First-principles data

Rh2FeSn in Fm-3m / the study of a magnetic slab (r2SCAN) / surface moment enhancement Δm of the element with the largest magnetic moment 0.15 μB